| crystal | case | theory | remark | Hf-177 isotropic HFCC [MHz] | dipolar ¹⁷⁷Hf hyperfine coupling constant T (A∥ = a_iso + 2T) [MHz] |
|---|---|---|---|---|---|
| m-hafnium dioxide | titanium interstitial defect, charge +1, spin 1/2, about Ci symmetry, nucleus: Hf with 7 O at 2.05 to 2.24 Å, 2.96 Å from the atom with the most spin, mean of 2 alike | PBEsol on HSE06 geometries | hardly checked against measurements for such a metal; the isotropic part lacks core polarization | -4.65 | 1.65 |